First-principles data

Si, C(i)-Pt(Si), charge -1, spin 1/2, about Cs symmetry, nucleus: Si with 4 Si at 2.30 to 2.36 Å, 3.36 Å from the atom with the most spin, mean of 2 alike; DD-PBE0 on HSE06 geometries (remark: the isotropic part lacks core polarization); ²⁹Si isotropic hf coupling (Axx + Ayy + Azz)/3 -23.5 MHz; A_dip(²⁹Si) (A∥ = A_iso + 2A_dip) -3.44 MHz
α-quartz SiO2 (P3_221, trigonal), point defect Ir(i), charge +1, spin 1, about C2 symmetry, nucleus: Si with 4 O at 1.60 to 1.63 Å, 3.4 Å from the atom with the most spin, mean of 2 alike; PBEsol on HSE06 geometries (remark: the isotropic part lacks core polarization); ²⁹Si isotropic hf coupling (Axx + Ayy + Azz)/3 1.30 MHz; A_dip(²⁹Si) (A∥ = A_iso + 2A_dip) -0.36 MHz
4H-SiC (P6_3mc, hexagonal), V(Si)-V(C), 4H polytype, charge 0, spin 1, on the hexagonal site of Si and the quasi-cubic site of C, about Cs symmetry, nucleus: Si with 4 C at 1.83 to 1.91 Å, 1.83 Å from the atom with the most spin, mean of 2 alike, the 2nd highest in isotropic coupling's size of 3 such; r²SCAN on HSE06 geometries (remark: the ground state is unsure; the isotropic part lacks core polarization); ²⁹Si isotropic hf coupling (Axx + Ayy + Azz)/3 12.1 MHz; A_dip(²⁹Si) (A∥ = A_iso + 2A_dip) 0.13 MHz
beta-Si3N4, point defect Ti(i), charge +1, spin 3/2, about S6 symmetry, nucleus: Si with 4 N at 1.73 to 1.74 Å, 4.53 Å from the atom with the most spin, mean of 6 alike; HSE06 (remark: the isotropic part lacks core polarization); ²⁹Si isotropic hf coupling (Axx + Ayy + Azz)/3 -0.65 MHz; A_dip(²⁹Si) (A∥ = A_iso + 2A_dip) 0.13 MHz